Computed values

| Formula | Method | Remark | Energy of reaction with all species adsorbed separately [eV] |
|---|---|---|---|
| the reaction Hf(N(CH3)2)2CpN* → Hf(N(CH3)2)CpN* + N(CH3)2* on Hf/N-terminated HfN(100) | r2SCAN+rVV10//rev-vdW-DF2 | this method puts whole depositions too far uphill | -0.18 |
| HF* dissociation to F* and H* on the Co/Si-terminated CoSi2(110) surface | RPBE//rev-vdW-DF2 | not checked against measurements | -1.02 |